Simulation summary

orthorhombic CClF3 (Cmc2_1), at 2 GPa
functional: DD-r2SCANH
calculated band gap: 12.01 eV

cubic CaCdAg4 (F-43m)
functional: MACE-MPA-0 (machine-learned potential)
volume per atom: 21.2 Å^3/atom

Fe7Al2 (P-3m1)
functional: r2SCAN-L
formation energy: -0.20 eV/atom

trigonal Cd3Zn3SeTe5 (P3m1), at 1.5 GPa
functional: GGA-PBEsol
volume per atom: 29.1 Å^3/atom

triclinic Cd2Zn4SeS5 (P1)
functional: GGA-PBEsol
bulk modulus: 70 GPa

rhombohedral TlSe3Cl (R3m)
functional: GGA-PBEsol
remark: without LO-TO splitting
highest-frequency Γ mode without LO–TO splitting: 296 cm-1

LaCo2Al2B (P4/mmm)
functional: GGA-PBEsol
remark: without LO-TO splitting
highest-frequency Γ mode without LO–TO splitting: 580 cm-1

orthorhombic Li3RhO4 (Cmmm), +2% biaxial strain in the (010) plane, other dimensions held
functional: PET-OMat-S (machine-learned potential)
highest zone-center phonon frequency of the computed cell: 619.5 cm-1
E_strain: 4.443 meV per atom
average in-plane stress (tensile positive): 3.803 GPa

cubic ScCoPdIn (F-43m)
functional: r²SCAN
electronic density of states near the Fermi level (within about 0.2 eV): 0.344 states/eV per atom
average vF: 5.733 10⁵ m/s
spin polarization near the Fermi level: 29.52 %
maximum local spin moment: 1.566 Bohr magnetons

monoclinic NaLi3B2F10 (C2/m), +1% biaxial strain in the (001) plane
functional: HSE
lowest optical-branch frequency at the BZ center (negative for an imaginary mode): -80.79 cm-1

trigonal SrMgCu2Ge2 (P-3m1)
functional: HSE
remark: doubtful: it includes the strain energy of another functional's geometry
formation energy: -0.34 eV/atom

NaLi3Cu4S4 (C2/m)
functional: HSE
highest zone-center phonon frequency of the computed cell: 344.8 cm-1
ΔE_mix vs. P63/mmc NaCuS and P63/mmc LiCuS: 5.659 meV per atom

orthorhombic KYLuF7 (Amm2)
functional: r2SCAN+D3(BJ)
mean clamped-ion dielectric constant: 2.096
mean long-wavelength refractive index: 1.448

GeSi2 (P-3m1), at 0.5 GPa
functional: GGA-PBEsol
volume per atom: 20.7 Å^3/atom

trigonal MoVSe2Te2 (P3m1)
functional: r2SCAN+rVV10
lowest optical-branch frequency at the BZ center (negative for an imaginary mode): 22.94 cm-1

rhombohedral CaPdH2 (R-3m)
functional: BEEF-vdW
calculated smallest valence-to-conduction band gap at the same k-point: 0.673 eV